{"compound": "CaSi7As2", "space_group": "Amm2", "method": "r2SCAN", "calculated density [g/cc]": 2.98, "cohesive energy [eV atom⁻¹]": 4.26, "N(EF) [per eV per atom]": 0.14}